When P substituting for O (2-fold site) in InSeO3F (P21/m, monoclinic) (1/12 substitution) is calculated with MS0, the net spin magnetisation per cell is 1 Bohr magnetons and the largest local magnetic moment (spin contribution) is 0.363 Bohr magnetons. We ran DFT-HSE06 on francium thallium chloride (FrTl2Cl3) (I4/mmm, tetragonal) and found that its conduction-band effective mass is 0.55 mₑ. When Fe substituting for Zn in defect chalcopyrite zinc aluminum telluride (1/5 substitution) is calculated with PBEsol+SOC, the net spin magnetisation per cell is 3.983 Bohr magnetons, the largest local magnetic moment (spin contribution) is 3.194 Bohr magnetons and the largest magnitude of the atomic orbital moment μL is 0.104 Bohr magnetons. We ran DFT-HSE06 on a (110)-oriented surface of Mg-Pd-Au-Zn compound MgPdAuZn (F-43m, cubic) (d_slab = 11.1 Å) (remark: doubtful) and found that its electronic density of states near the Fermi level (within about 0.2 eV) is 0.304 states/eV per atom. When Si substituting for Ga (next to 1 Au and 4 Te) in gold gallium telluride (AuGaTe2) (P1, triclinic) (1/8 substitution) is calculated with HSE06+D3(BJ), the theoretical E_LUMO − E_HOMO is 0.000 eV. When a neutral Br monovacancy (site 1 of 4) in phosphorus pentabromide (PBr5) (Pbcm, orthorhombic) (supercell of 48 atoms) is calculated with r2SCAN0 (remark: doubtful), the theoretical largest gap near EF is 1.956 eV. When Re substituting for Bi in tetragonal zircon bismuth orthovanadate (I41/amd, tetragonal) (1/6 substitution) is calculated with DFT-HSE06, the theoretical largest gap near EF is 1.144 eV, the theoretical E_LUMO − E_HOMO is 0.720 eV, the net spin magnetisation per cell is 2 Bohr magnetons and the largest local magnetic moment (spin contribution) is 1.922 Bohr magnetons. We ran PET-OMat-S (machine-learned potential) on a (100)-oriented surface of cadmium mercury sulfide (CdHg2S3) (Imm2, orthorhombic) (d_slab = 12.4 Å) and found that its surface formation energy is 0.22 J/m².